{"formula": "Na16W5Mo3O32", "sg": "P-43m", "case": "metal: Na, role: anode", "xc": "r2SCAN", "average potential for sodium uptake down to 0.05 V [V]": 0.91, "sodium storage capacity with a lower cutoff voltage of 0.05 V [mAh/g]": 123, "ΔV/V (Na half-cell, discharged to 0.05 V) [%]": 4}